[r2SCAN+rVV10] HoTiO3Cl in C2/m, no. 12 (remark: 4f moments left out): net magnetic moment μ = 0.0 Bohr magnetons per atom
[r2SCANh] KCu2TaSe4 in Ama2, no. 40: net magnetic moment μ = 0.0 Bohr magnetons per atom